Calculations on the F_i-F_C complex in 4H-SiC (space group P63mc, no. 186) (4H polytype, charge +1, spin 1/2, on the quasi-cubic site of C, about C1 symmetry, nucleus: Si with 1 F at 1.76 Å and 3 C at 1.83 to 1.85 Å, 3.51 Å from the atom with the most spin) with HSE06 hybrid DFT (remark: probably depends on the cell's size; the isotropic part lacks core polarization) yield a principal ²⁹Si hyperfine value (smallest in size) of -5.06 MHz, a principal ²⁹Si hyperfine value (middle in size) of -5.24 MHz and a principal ²⁹Si hyperfine value (largest in size) of -28.5 MHz.
With HSE06 hybrid DFT, we obtain for a vacancy of Si next to interstitial F in diamond cubic Si (space group Fd-3m) (charge 0, spin 1/2, about Cs symmetry, nucleus: Si with 4 Si at 2.36 Å, 5.85 Å from the atom with the most spin, mean of 2 alike) (remark: the isotropic part lacks core polarization) a principal ²⁹Si hyperfine value (smallest in size) of -14.3 MHz, a principal ²⁹Si hyperfine value (middle in size) of -14.8 MHz and a principal ²⁹Si hyperfine value (largest in size) of -20.9 MHz.